Simulation summary

| crystal | functional | remark | result |
|---|---|---|---|
| amorphous W–Ni (62 at.% W and 38 at.% Ni) | r2SCAN | a learned potential made the glass | density 16.09 g/cm³; mean coordination 12.5; mean bond length 2.722 Å; formation energy 0.256 eV/atom |
| amorphous TaGeOx (Ta:Ge = 92:8) | r2SCAN+rVV10 | a learned potential made the glass | density 7.311 g/cm³; Young's modulus 96.9 GPa; mean coordination of the cations 5.56; mean bond length 1.942 Å; formation energy -2.93 eV/atom |
| amorphous Fe–Co–P (39 at.% Fe, 38 at.% Co and 23 at.% P) | r2SCAN | a learned potential made the glass | density 7.504 g/cm³; mean coordination 12.1; mean bond length 2.525 Å; formation energy -0.158 eV/atom |
| amorphous Zr60Si26P14 | r2SCAN | a learned potential made the glass | density 5.719 g/cm³; mean coordination 11.3; mean bond length 3.005 Å; formation energy -0.801 eV/atom |